CrAu₄ (#87), neutral Au monovacancy, Au-rich conditions | r²SCAN | formation energy 0.8 eV
Lu₃ScO₆ (#148), neutral Sc monovacancy, Wyckoff position 3a at (0, 0, 0), Sc-rich limit | r²SCAN | formation energy 14.3 eV
reidite (ZrSiO₄), neutral Si monovacancy, Si-rich conditions | r²SCAN | formation energy 13.9 eV
LaCo₂AsN (#63), neutral La monovacancy, La-rich conditions | r²SCAN | formation energy 4.6 eV
ordered ZnSe₀.₅S₀.₅ (#115), neutral Se monovacancy, Se-rich conditions | r²SCAN | formation energy 3.8 eV